interstitial Ga near the interface of amorphous Al2O3 on amorphous InGaZn4O7, 6.7 Å into the amorphous InGaZn4O7 from interface 2, bonded to 5 O at charge +3
functional: r2SCAN meta-GGA
remark: one site in one model; shallow levels aren't counted; includes a wider rearrangement of the stack; the defect moves or rebonds away from this site
stable charge across the gap of amorphous InGaZn4O7: 3 e